Relaxed structures from a DFT study of Ca on Hf's site next to N on O's site in HfO2 (P21/c); on the O site with 3 Hf at a mean 2.08 Å

They can include metastable forms, forms that only their symmetry keeps from distorting, and reference structures, such as a clean host or a free molecule. Many lattices were held, and may come from another functional. Learned potentials proposed many of the starting structures, and made any amorphous part.

A supercell with the defect (1 Ca, 47 Hf, 1 N and 95 O atoms, charge +2, net moment 1 μB), relaxed in HSE06:
144
Lattice="-4.2489 10.3633 -5.2169 4.2489 10.3633 5.2169 11.0918 -5.1816 -5.2374" pbc="T T T"
Ca 7.517 5.179 -9.032
N 8.711 7.158 -8.096
O 6.103 6.576 -7.841
O 6.532 3.729 -7.69
O 6.632 9.104 -7.735
O 8.714 6.057 -7.295
O 8.485 11.251 -7.069
O 8.482 0.876 -7.04
O 3.346 6.029 -7.036
Hf 5.074 4.963 -6.75
Hf 5.062 10.167 -6.776
Hf 2.239 7.571 -6.356
Hf 7.283 2.366 -6.331
Hf 7.214 7.65 -6.308
O 9.019 3.577 -6.148
O 9.026 -1.71 -6.032
O 3.884 3.473 -5.995
O 3.925 8.64 -6.034
O 8.991 8.686 -6.001
O -1.316 8.835 -5.769
O 10.864 -3.864 -5.425
O 10.848 1.259 -5.367
O 0.631 6.439 -5.362
O 5.744 1.256 -5.348
O 5.719 6.441 -5.299
O 10.896 6.435 -5.297
O 0.621 11.643 -5.313
O 5.705 11.604 -5.346
O 10.888 11.563 -5.346
O 6.218 3.924 -5.107
O 1.128 9.094 -5.145
O 6.219 9.078 -5.129
O 8.104 6.797 -4.578
O 8.061 1.741 -4.453
O 8.023 12.022 -4.469
O 2.914 6.891 -4.426
O 2.923 12.087 -4.422
Hf 9.758 2.806 -4.154
Hf -0.337 7.799 -4.247
Hf 9.691 13.119 -4.16
Hf 4.655 13.17 -4.152
Hf 9.776 -2.398 -4.137
Hf 4.66 2.787 -4.148
Hf 4.632 7.961 -4.127
Hf 9.743 7.99 -4.147
O -2.054 12.001 -4.119
Hf -0.298 13.269 -4.108
Hf 6.877 0.215 -3.721
Hf 11.995 0.216 -3.712
Hf 1.815 5.347 -3.694
Hf 6.87 5.396 -3.719
Hf 12.014 5.415 -3.655
Hf 1.773 10.592 -3.72
Hf 6.847 10.564 -3.696
Hf 11.977 10.563 -3.705
Hf 6.875 15.755 -3.723
O 8.58 -0.873 -3.437
O 3.477 4.258 -3.366
O 8.586 4.298 -3.439
O 8.532 9.418 -3.384
O 3.437 9.468 -3.416
O 3.475 14.677 -3.41
O 8.578 14.668 -3.433
O 10.409 1.362 -2.76
O 10.403 11.637 -2.755
O 5.298 1.321 -2.727
O 0.254 6.466 -2.733
O 5.291 6.497 -2.713
O 10.418 6.526 -2.729
O 0.218 11.705 -2.689
O 5.285 11.679 -2.736
O 5.313 16.882 -2.739
O 0.403 9.026 -2.626
O 5.789 -1.325 -2.518
O 0.674 3.827 -2.506
O 5.793 3.84 -2.497
O 10.883 3.861 -2.535
O 5.757 9.015 -2.515
O 10.9 9.032 -2.517
O 0.717 14.238 -2.483
O 5.788 14.191 -2.522
O 7.641 6.104 -1.869
O 7.623 11.253 -1.854
O 2.493 0.909 -1.755
O 7.611 0.883 -1.841
O 2.522 6.012 -1.799
O 12.734 6.071 -1.826
O 2.459 11.183 -1.796
O 2.556 16.485 -1.786
Hf 9.329 4.978 -1.551
Hf 4.242 15.312 -1.57
Hf 4.212 -0.193 -1.512
Hf 4.239 4.945 -1.508
Hf -0.92 4.962 -1.524
Hf 4.212 10.146 -1.53
Hf 9.326 10.141 -1.545
Hf -0.906 15.336 -1.521
Hf -0.698 10.157 -1.355
Hf 1.277 2.418 -1.146
Hf 6.459 2.379 -1.113
Hf 11.52 2.376 -1.118
Hf 1.356 7.492 -1.08
Hf 6.44 7.561 -1.093
Hf 11.551 7.568 -1.09
Hf 6.448 12.726 -1.092
Hf 1.365 12.762 -1.061
Hf 1.293 17.954 -1.063
O 8.15 3.472 -0.816
O 13.159 3.493 -0.822
O 3.019 8.634 -0.826
O 8.121 8.692 -0.763
O 3.067 13.82 -0.824
O 3.05 3.425 -0.725
O 4.881 6.445 -0.105
O 9.988 6.444 -0.129
O 4.875 11.623 -0.13
O 0.077 19.31 -0.026
O 0.277 3.911 0.124
O 10.447 3.92 0.09
O 5.409 3.963 0.114
O 0.293 9.092 0.113
O 5.333 9.114 0.101
O 10.461 9.109 0.092
O 0.236 14.25 0.121
O 5.364 14.299 0.099
O 2.071 6.896 0.767
O 7.206 6.898 0.773
O 12.304 6.899 0.785
O 7.201 12.04 0.787
O 2.094 12.091 0.806
O 2.054 17.371 0.895
Hf 3.795 7.988 1.074
Hf 8.907 7.998 1.077
Hf 3.802 13.166 1.066
Hf 6.041 5.458 1.549
Hf 6.005 10.569 1.533
O 2.677 4.364 1.776
O 2.614 9.481 1.814
O 2.635 14.701 1.785
O 7.68 9.43 1.905
O 4.457 6.542 2.509
O 4.457 11.699 2.463
O 4.935 9.04 2.704
Hf 3.339 10.128 3.689
